First-principles data

BaGeO3 (P-1) / r2SCAN / stiffness coefficient c44: 24.1 GPa / stiffness coefficient c55: 34.8 GPa / stiffness coefficient c66: 11.1 GPa / stiffness coefficient c14: -3.3 GPa / stiffness coefficient c15: 0.0 GPa / stiffness coefficient c16: 0.8 GPa